DFT results

The (101) surface plane of LaCu2Si2 (space group I4/mmm, no. 139) (Cu-terminated, with Si beneath) was studied in DFT (r2SCAN), where its work function φ equals 4.82 eV.